Computed values

| Crystal | Symmetry | System | Functional | Remark | Result |
|---|---|---|---|---|---|
| Mg2Hf2Pt3 | No. 166 | zirconium-for-hafnium substitution, 1 of 8 replaced | r2SCAN+D3(BJ)-ATM | - | density of states within about 0.4 eV of the Fermi energy 0.420 states/eV per atom |
| Pd3AgSe6 | R3 | - | N12 | doubtful | density of states within about 0.4 eV of the Fermi energy 0.493 states/eV per atom |
| wolframite-type ScTaO4 | P2/c | Ir substituting for Ta, 25% Ir | DFT (LDA) | - | total magnetization of the cell 2 μ_B; maximum site-projected spin moment 1.036 μ_B |
| ScSbSe3 | No. 11 | - | HISS | - | calculated Eg 1.35 eV |